First-principles data

At the r2SCAN level, triclinic Sr32TaV7N32 (space group P1, no. 1) shows a net magnetic moment of 0.00 μB/atom.